Ge_Ga-doped α-Ga2O3 (R-3c) at 6.25% Ga-site occupancy (2.6×10^21 cm^-3), periodic array of neutral dopants, at the undoped r2SCAN lattice, no spin-orbit coupling by TASK on r²SCAN geometries (remark: the same calculation in HSE06 missed its lab check) -> calculated change in the band gap on doping (between the host-like band edges) -0.252 eV
hydroxylated (101) face of α-cristobalite SiO2 with 4.9 OH nm⁻² present as single silanols, band of the symmetric Ru-C stretch of CH bonded to two C and Ru (one mode per cell) at the reacting site before the step O-Ru(C5H5)* + H2O + H2O → O-Ru(OH)* + CpH + H2O (earlier: RuCp2 binds at O-H and loses Cp as CpH), 1.6 nm² cell by r²SCAN+rVV10 (remark: such values missed their lab check in r2SCAN+rVV10; less sure, as it couples to atoms that were held) -> harmonic wavenumber 433 cm-1, harmonic wavenumber with D in place of H 408 cm-1
SiHI3* → SiI3* + H* on the Si-terminated (10-11) surface of hexagonal MoSi2 by optB88-vdW//rev-vdW-DF2 (remark: the same calculation in rev-vdW-DF2 missed its lab check; the saddle is mainly another motion than the bond's breaking; further bonds break past the saddle) -> activation barrier from the adsorbed reactant 0.19 eV, energy of the transition state relative to the gas-phase reactant -0.64 eV
Ag [Fm-3m], Mo migration by the vacancy mechanism, path: the lowest for long-range travel, on Ag's site, paired with a vacancy of Ag by PBEsol (remark: a rival form or path lies close; this method missed its lab check) -> migration barrier at a hydrostatic volume change of -1.5% 1.155 eV, migration barrier at a hydrostatic volume change of +1.5% 1.090 eV, migration barrier at -2% biaxial strain in the (111) plane in the most favourable orientation 1.156 eV, migration barrier at +2% biaxial strain in the (111) plane in the most favourable orientation 1.033 eV, migration barrier at -1% strain under uniaxial stress along [100] in the most favourable orientation 1.094 eV, migration barrier at +1% strain under uniaxial stress along [100] in the most favourable orientation 1.055 eV
amorphous In-Zn mixed oxide with a molar In-to-Zn ratio of 1:3, 12 O atoms (those within 4 Å of the defect) at an O vacancy holding one H (charge -1; as H on metal; the missing O was bonded to 2 In and 2 Zn; nearest metals Zn at 2.1 Å, In at 2.2 Å, In at 2.3 Å, Zn at 2.8 Å and Zn at 3.0 Å) by r2SCAN (remark: not checked against measurements; a learned potential made the glass; it may ionize in a larger cell; metals trap two of the electrons, and in HSE06 such forms are almost never as stable as charge +1; without the cell's charged background, about 0.2 eV higher per unit of positive charge) -> mean initial-state O 1s binding-energy shift (relative to the same atoms without the defect) -0.03 eV
Si(CH3)3(OC(CF3)(CHC(CF3)(O)))* → Si(CH3)2(OC(CF3)(CHC(CF3)(O)))* + CH3* on the Cu(111) surface by RPBE//rev-vdW-DF2 -> energy of the transition state relative to the gas-phase reactant 3.79 eV
4H-SiC(11-20) (rest of the surface covered with H), reaction GeH4(g) → GeH3* + H* (dissociative adsorption; GeH3 goes to the C atom and H to the Si atom) at two bonded surface atoms (bare Si and bare C), 1.07 nm² cell by r²SCAN+rVV10 (remark: its k-points omit Γ, so the gap may be too wide) -> highest occupied level of the slab (before the step, relative to vacuum) -5.06 eV, lowest unoccupied level of the slab (before the step, relative to vacuum) -3.04 eV
amorphous In-Zn mixed oxide with a molar In-to-Zn ratio of 5:1, O atom (bonded to 3 In and 1 Zn at 1.96 to 2.22 Å), defect-free, quenched sample 3 by r²SCAN with semicore states (remark: such values missed their lab check; a learned potential made the glass) -> quadrupole coupling C_Q of ¹⁷O -2.18 MHz
the aqueous cleavage of the Si-O bond of Si(C(CH3)3)(OH)2-OSiH3 (a cluster model of a low-k film or a silane's monolayer) by HF, 3 further explicit waters, etchant at 1 mol/L, associative path by ωB97M-V/SMD//B3LYP-D4 (remark: this method missed its lab check; the change with temperature is unreliable) -> Gibbs energy barrier at 80 °C (largest rise from the reactants or any minimum reached first) 86.9 kJ/mol, log10 of the Eyring rate per bond in s⁻¹ (80 °C, 1 mol/L of etchant) 0.0
Al3Ti [I4/mmm], I_i diffusion, at rest I takes a site of Al and pushes that atom out by PBEsol on rescaled r²SCAN geometries (remark: not checked against measurements; the lowest interstitial has a host atom off its site, which may take a high barrier to reach; a lower, broken-up form of the interstitial isn't counted; the small cell strains the saddle, raising its energy; a lower path may have been missed; reaching this path from the most stable site may cost more) -> migration barrier for diffusion in three dimensions (without zero-point energy) 2.25 eV, migration barrier for diffusion in three dimensions (with zero-point energy from r2SCAN) 2.24 eV
wurtzite ZnO [P63mc], N on O's site next to interstitial H, net spin 1 μB at charge +1 and 0 μB at charge 0, in a metastable form at charge 0 by HSE06 (remark: such values missed their lab check) -> relaxation energy (charge 0, from the geometry of charge +1) 1.02 eV
cristobalite-like GeSe2 [I-42d], Ru on the Ge site (RuGe) by HSE06 (remark: a lower state may be missing) -> emission width at 300 K (hole capture at charge -1) 0.34 eV
amorphous In-Zn oxide (In:Zn = 1:1), In atom (bonded to 6 O; to 5 O without the defect; 2.84 Å from the defect) at interstitial H (charge +1; as a hydroxyl; nearest metals In at 2.6 Å, In at 2.7 Å, In at 2.8 Å, Zn at 3.0 Å and In at 3.1 Å) by r2SCAN (remark: not checked against measurements; a learned potential made the glass; without the cell's charged background, about 0.2 eV higher per unit of positive charge; with the core hole its sign may differ) -> initial-state In 1s binding-energy shift (relative to its element's mean in the defect-free film) -0.08 eV, initial-state In 1s binding-energy shift (relative to the same atom without the defect) -0.23 eV
cubic O3Sc2, Ir on the Sc site (IrSc), on the 8a site with 6 O neighbours at a mean 2.12 Å by DD-RSH-CAM -> distance from the Ir atom to its nearest neighbour, O (charge 0) 2.09 Å, displacement of the Ir atom from the lattice site (charge 0) 0.01 Å, distance from the Ir atom to its nearest neighbour, O (charge -1) 2.13 Å, displacement of the Ir atom from the lattice site (charge -1) 0.00 Å, distance from the Ir atom to its nearest neighbour, O (charge -3) 1.98 Å, displacement of the Ir atom from the lattice site (charge -3) 1.18 Å
O2Ru [P42/mnm], rutile-type structure, in shear on (010) along [001], other stresses relaxed by r2SCAN (remark: run without spin, though a magnetic state lies lower at the highest stress) -> volume change (at 21% shear strain) 0.3 %, volume change (at 24.5% shear strain) 0.6 %
a-InGaZnO4 (6.9 OH/nm²), reaction O-H* + GaMe3 → O-GaMe2* + CH4 (first ligand exchange), 1.16 nm² cell by rev-vdW-DF2//r²SCAN+rVV10 (remark: not checked against measurements; one patch of a glass that a learned potential made) -> adsorption energy before reaction (negative if bound) -1.09 eV, reaction energy (from the separated reactants to the separated products) -1.92 eV, reaction energy (from the separated reactants to the adsorbed products, before desorption) -2.15 eV, desorption energy of the gaseous product 0.23 eV
gas-phase dissociation Pd(OH)(dmap) → Pd(OH) + dmap, dmap: 1-dimethylamino-2-propoxo by ωB97M-V//ωB97X-D3(BJ) (remark: not checked against measurements) -> bond dissociation energy at 0 K 2.97 eV
wurtzite BeO [P63mc], Gd on Be's site by r2SCAN -> unpaired electrons outside 4f shells (charge +1) 0.0, unpaired electrons outside 4f shells (charge 0) 1, unpaired electrons outside 4f shells (charge -1) 0.0, unpaired electrons outside 4f shells (charge -2) 1, unpaired electrons outside 4f shells (charge -3) 0.0
Cl-substituted α-Ga2O3 (R-3c, 1.04% Cl on the O site, 6.5×10²⁰ cm⁻³), periodic array of neutral dopants, at the undoped r2SCAN lattice, no spin-orbit coupling by TASK on r²SCAN geometries (remark: the same calculation in HSE06 missed its lab check) -> calculated change in the band gap on doping (between the host-like band edges) 0.002 eV
amorphous Ga-Zn mixed oxide with a molar Ga-to-Zn ratio of 1:1, Ga atom (bonded to 4 O; 3.46 Å from the defect) at interstitial H (charge +1; as a hydroxyl; nearest metals Ga at 2.3 Å, Zn at 2.4 Å, Zn at 2.5 Å, Ga at 2.7 Å and Ga at 2.8 Å) by r2SCAN (remark: not checked against measurements; a learned potential made the glass; without the cell's charged background, about 0.2 eV higher per unit of positive charge; with the core hole its sign may differ) -> initial-state Ga 1s binding-energy shift (relative to its element's mean in the defect-free film) 0.55 eV, initial-state Ga 1s binding-energy shift (relative to the same atom without the defect) 0.12 eV
(110) face of tungsten with one palladium atom incorporated substitutionally in its first atomic layer by r²SCAN+rVV10 on rescaled rev-vdW-DF2 geometries (remark: the same calculation in rev-vdW-DF2 missed its lab check on pure metals) -> substitution energy (Pd taken from solid Pd, W returned to solid W) -0.19 eV, segregation energy (from the like site 4.4 Å deep, negative if this site is favored) -1.59 eV
interstitial H in non-crystalline In-Zn oxide of metal ratio In:Zn = 1:5, 150-atom sample no. 2 by HSE06 + transition-state theory with r²SCAN prefactors (remark: a learned potential made the glass; the activation energy is too high, to judge by measurements) -> log10 of the diffusivity's Arrhenius prefactor in cm²/s (charge +1, 100 to 400 °C) -1.0
4H-SiC (P63mc) doped with lead to 3.0×10²¹ cm⁻³ (6.25% of the carbon sites), periodic array of neutral dopants, site beside 4 Si (hexagonal), at the undoped r2SCAN lattice, site symmetry 3m, no spin-orbit coupling by r2SCAN (remark: not checked against measurements; the structure may be peculiar to so small a cell; another form is close in energy, and other methods may prefer it; the doped cell is a semimetal) -> calculated mean energy of the second-lowest Pb p level in the gap (above the valence band edge) 2.72 eV, calculated bottom of the second-lowest Pb p level in the gap (above the valence band edge) 2.47 eV, calculated top of the second-lowest Pb p level in the gap (above the valence band edge) 3.29 eV, filling of the second-lowest Pb p level in the gap 13 %, share on Pb of the second-lowest Pb p level in the gap 36 %
Ga-site vacancy close to the Al2O3/In0.5Ga0.5As(110) interface, 9.1 Å into the In0.5Ga0.5As from interface 2, the lower (110) face of In0.5Ga0.5As against Al2O3, at a site bonded to 4 As by TASK (remark: one site in one model; the defect moves or rebonds away from this site; the same calculation in HSE06 missed its lab check) -> effective correlation energy U (charge +2) -0.81 eV, effective correlation energy U (charge +1) 1.68 eV, effective correlation energy U (charge 0) -0.32 eV, effective correlation energy U (charge -1) -0.27 eV
ferroelectric orthorhombic HfO2, In on the Hf site (InHf), charge 0, spin 1/2, about C1 symmetry, nucleus: In with 7 O at 2.07 to 2.47 Å, part of the defect, 2.47 Å from the atom with the most spin by r²SCAN on HSE06 geometries (remark: a lower, rearranged state exists; the electron may be partly the host's own; the isotropic part lacks core polarization) -> isotropic ¹¹⁵In hyperfine coupling a -97.9 MHz, axial ¹¹⁵In hyperfine coupling b (A∥ = a + 2b) 2.10 MHz
clean Rh(111), ordered monolayer of the amine C12H27N (R-NH2 → RNH2*, R = dodecyl), 5.36 molecules per nm², 1 per cell by BEEF-vdW on rev-vdW-DF2 geometries (remark: not checked against measurements) -> reaction energy per molecule (from the uncoated surface and the gas, negative if favourable) -1.40 eV, work function of the uncoated surface 5.36 eV
sixth intermediate in the aqueous cleavage of the Si-N bond of SiF3-NHSi(OH)3 (a cluster model of silicon nitride) by water (helped by H3PO4), 3 further explicit waters, etchant at 1 mol/L, associative path; at this point: adduct by ωB97M-V/SMD//B3LYP-D4 -> Si-N Wiberg bond order (bond to the leaving group) 0.41, intrinsic atomic orbital charge on the central Si 2.02 e, intrinsic atomic orbital charge on the leaving N -0.97 e, Si-O Wiberg bond order (new bond) 0.75
H-Ge(110) surface with each top Ge atom singly terminated, etch step (*Ge)(*GeH)2GeH + F2(g) → (*Ge)(*GeH)2GeF + HF(g) (F2 replacing H), 1.36 nm² cell by RPBE//r²SCAN+rVV10 (remark: not checked against measurements) -> reaction energy (from the separated reactants to the separated products) -5.74 eV
tetragonal O3SrTi, Cr on the Ti site (CrTi), charge +1, spin 1/2, about C1 symmetry, nucleus: O with 1 Cr at 1.76 Å, 1 Ti at 2.26 Å and 3 Sr at 2.60 to 2.80 Å, 1.76 Å from the atom with the most spin by r²SCAN on HSE06 geometries (remark: some of the distortion may be the host's own; in a test radical the isotropic part was over 25% off the all-electron value) -> isotropic ¹⁷O hyperfine coupling a 7.82 MHz, axial ¹⁷O hyperfine coupling b (A∥ = a + 2b) -3.86 MHz
Si–O bond rupture in Si(OH)3-OH on reaction with H3PO4 in aqueous medium, 4 further explicit waters, etchant at 1 mol/L, associative path by PBE0-D3(BJ)/SMD//B3LYP-D4 (remark: this method missed its lab check) -> Gibbs energy of the reactant complex relative to the separated reactants (25 °C) 3.1 kJ/mol, Gibbs energy of the first transition state relative to the separated reactants (Si-O forms, 25 °C) 64.0 kJ/mol, Gibbs energy of the first intermediate relative to the separated reactants (adduct, 25 °C) 53.1 kJ/mol, Gibbs energy of the second transition state relative to the separated reactants (H transfer, 25 °C) 59.4 kJ/mol, Gibbs energy of the second intermediate relative to the separated reactants (adduct, 25 °C) 55.5 kJ/mol, Gibbs energy of the third intermediate relative to the separated reactants (adduct, 25 °C) 46.8 kJ/mol
h-BN, Mg–H defect pair (Mg_B–H_i), at the measured lattice, charge -1, spin 1/2, about Cs symmetry, nucleus: N with 3 B at 1.44 to 1.49 Å, 4.17 Å from the atom with the most spin, mean of 2 alike by r²SCAN on HSE06 geometries (remark: this charge is never the stable one) -> quadrupole coupling eQVzz/h of ¹⁴N 0.44 MHz, net spin on the atom (in its Voronoi cell) 0.002 electrons
baddeleyite (O2Zr), Cl–F defect pair (ClO–FO), charge -1, spin 1/2, on the O site with 3 Zr at a mean 2.09 Å and the O site with 3 Zr at a mean 2.09 Å, about C1 symmetry, nucleus: Zr with 7 O at 2.06 to 2.29 Å, 3.26 Å from the atom with the most spin by HSE06 (remark: not checked against measurements; this charge is never the stable one) -> quadrupole coupling eQVzz/h of ⁹¹Zr -20.8 MHz, field-gradient asymmetry η 0.23